First-principles data

1. LuIrAl intermetallic in P-62m, (10-10)-oriented surface, 12.0 Å thick film: r²SCAN+SOC (remark: doubtful: it includes the strain energy of another functional's geometry) surface formation energy 1.77 J m-2
2. calcium platinum zinc silicide (Ca2Pt3ZnSi4) in P-4m2, neutral antisite Zn on the Si sublattice (ZnSi) (site 3 of 3), 40-atom supercell: HSE06 hybrid DFT electronic DOS in a window of about ±0.4 eV centered on the Fermi energy 0.311 states/eV per atom
3. La2NTe(001) slab in P4/nmm, 9.3 Å thick film: HSE06 hybrid DFT (remark: doubtful: it includes the strain energy of another functional's geometry) surface formation energy 0.31 J m-2
4. lanthanum scandium thallium selenide (LaScTl2Se4) in P2/m, neutral antisite La on the Tl sublattice (LaTl) (site 1 of 2), 32-atom supercell: r2SCAN meta-GGA average outward relaxation of the first-neighbor shell around the defect -0.236 Å, greatest distance moved by any host atom 0.360 Å
5. Ba4CoTaO8 in Cmmm: PBEsol+DMFT max. long-lived d moment (PM state) 3.693 Bohr magnetons, maximum instantaneous local moment of a d shell 3.729 Bohr magnetons
6. ZrRuAl in P31m, Zn substituting for Al, 1 in 9: DFT (PBEsol) ΔE_sub 0.76 eV
7. IrPd2Sn4 intermetallic in R-3m, (11-20)-oriented surface, 10.5 Å thick film: r2SCAN meta-GGA electron work function 4.62 eV
8. Fe3Pt2Ni7 intermetallic in P4/mmm: r2SCAN meta-GGA lattice parameter a 3.625 Å, unit cell dimension c 10.78 Å